Calculations on diopside (calcium magnesium metasilicate) with r2SCAN meta-GGA yield a stabilisation energy of the self-trapped hole relative to the delocalised hole of 0.909 eV and an ε_STH − ε_VBM of 2.25 eV.

With BEEF-vdW, on RPBE's structures, we obtain for the Ti8CO4(100) surface (P-4m2, No. 115) a H adsorption energy (BEEF-vdW) of -0.80 eV.

With phonons at Γ and the response to a field (r2SCAN+rVV10), we obtain for InSiS3 (P-31m, No. 162) (temperature: 300, carriers: electrons, doping: 19) a low-frequency dielectric constant used as input to AMSET of 11.4 and an effective PO phonon energy ħω_PO of 32 meV.

With RPA, on RPBE's structures, we obtain for the (10-14) surface of HfNbC2 (R-3m) (sites: 1) a sulfur adsorption energy in the random phase approximation of -1.13 eV.

Calculations on CaGaO4B (Ccc2, No. 37) (gap: HSE06, wavelength: 589, thickness: 500) with r2SCAN with independent particles and HSE06's gap, at 589 nm yield a refractive index at 589 nm (for photon energies below the direct gap) of 1.64 and an optical birefringence at λ = 589 nm (provided ħω is below the direct bandgap) of 0.030.

With r2SCAN meta-GGA, we obtain for the Bi2SnZn(102) surface (I-42d, No. 122) a work function φ of 4.3 eV.

With r2SCAN+rVV10, we obtain for Y2SnTe (P4/mmm) a net magnetization of 0.0 μB per atom.

Calculations on ZnAu5Sr (I-4m2, No. 119) with r2SCAN meta-GGA yield a net magnetization of 0.0 μB per atom.